DFT results

We ran SevenNet-l3i5 (machine-learned potential) on K4H2O2BrCl (Pm, monoclinic) and found that its formation energy per atom is -1.57 eV per atom.
We ran GGA-PBEsol on ZrSiO4 (I41/amd) (+1.5% biaxial strain in the (110) plane) and found that its wavenumber of the lowest-lying optical phonon at the Brillouin zone centre (negative if imaginary) is 137.8 cm-1, its orientationally averaged electronic relative permittivity εr,∞ is 4.224 and its orientationally averaged refractive index in the long-wavelength limit is 2.055. In the lab, unstrained ZrSiO4 (zircon, I41/amd) shows an electronic permittivity of 3.84 (at optical frequencies, approximate) and a refractive index of 1.95 (average value).